Computed values

rSCAN gives trigonal Si₄Ge₂CSn (space group P3m1) (remark: doubtful: it includes the strain energy of another functional's geometry) a mixing energy relative to Si₄Ge₃Sn and Si₄C₃Sn in the P3m1 structure of 256.8 meV atom⁻¹.
rVV10 predicts that rhombohedral SnGe₃I₈ (space group R3̄m) has a mean atomic volume of 38.0 Å³ per atom.